crystal	symmetry	case	theory	remark	result
NbTi2Si2C5	P3m1	Ge substituting for Si (site 1 of 2), 1 in 8	DFT-HSE06	-	density of states within about 0.4 eV of the Fermi energy 0.252 states/eV per atom
Nb5Pd4Au	P4/mmm	-	DFT (LDA)	doubtful: it includes the strain energy of another functional's geometry	formation energy -0.29 eV/atom
Ba2FeNbO6	Fm-3m, cubic	-	DFT (LDA)	not the ground state; doubtful: the moment doesn't fit the electron count, so bands are partly filled on this k-mesh	largest local magnetic moment (spin contribution) 3.773 Bohr magnetons
tetragonal BaO2 (100)	I4/mmm, tetragonal	3.8 Å film	DFT-HSE06	-	calculated energy gap 3.72 eV